trigonal CoO6RbTe [P312, #149] was studied in r2SCAN+U, where its O quadrupolar coupling magnitude equals 6.50 MHz and its highest O NQR frequency equals 1.75 MHz.